formula	space group	functional	calculated energy gap (T = 300 K) [eV]
Sc2MoO6	P42/mnm	HSE06's gap, shifted by Allen-Heine-Cardona theory (PBEsol) and a learned potential's expansion (of a structure that only it relaxed)	2.56